Crystal	Case	Functional	Remark	Outward kinetic energy left to the As once it has escaped (estimated after a recoil of 9.215 eV) [eV]
GaAs(110) surface without adsorbates	recoil ejection of As from the surface, kick 25° from the outward normal at a random open azimuth to the As atom, which has 3 As-Ga bonds to the surface and is outermost, 1.35 nm² cell at 0 K	r²SCAN molecular dynamics	not checked against measurements	0.51